First-principles data

WMoAs2Br2 in P3m1, +1% biaxial strain in the (0001) plane by TASK → electron effective mass 0.63 m_e